Ga2GeSiO7 (Cm) was studied in DFT-PBEsol (remark: doubtful), where its orientationally averaged effective hole mass (harmonic average) equals 2.039 m0.
Within PET-OMAD-S+D3(BJ) (machine-learned potential), BiAsSe2Te (R3m) is found to have an elastic stiffness constant C44 of 41.44 GPa and a polycrystalline Poisson's ratio ν (Hill average) of 0.300.
B27 titanium monosilicide (+3% uniaxial strain along [001]) was studied in rev-vdW-DF2, where its DOS near EF (about ±0.2 eV) equals 0.352 states/eV per atom.
Within TPSS, MgSiAs2O8 (Amm2) (remark: doubtful) is found to have an orientationally averaged effective hole mass (harmonic average) of 2.921 m0.
GaB5P3As3 (P3m1) (+1% uniaxial strain along [0001]) was studied in DFT-PBEsol, where its DOS near EF (about ±0.4 eV) equals 0.180 states/eV per atom.
Within DFT-PBEsol, Li3TlTe3 (Pm-3m) is found to have a DOS near EF (about ±0.2 eV) of 0.441 states/eV per atom.
Within rev-vdW-DF2, Sn2Mo2SSe7 (P3m1) is found to have a DOS near EF (about ±0.4 eV) of 0.390 states/eV per atom.
BiIn3O6 (R3) (+1% biaxial strain in the (0001) plane) was studied in MACE-MPA-0 (machine-learned potential), where its strain energy equals 2.144 meV per atom and its average in-plane stress (tensile positive) equals 2.437 GPa.